Simulation summary

Task: estimate the DFT (r2SCAN) result for a chemically disordered alloy of Zn0.5Cu0.5WO4 in P2/c (remark: The cell didn't keep the structure that is given, since it was strained by 5%, so its values are those of a distorted form).
Answer: mean abs. μ_spin in Cu spheres 0.69 μ_B

Task: estimate the r²SCAN+U result for a chemically disordered alloy of Ni0.125Mg0.875TiO3 in R-3.
Answer: mean abs. μ_spin in Ni spheres 1.69 μ_B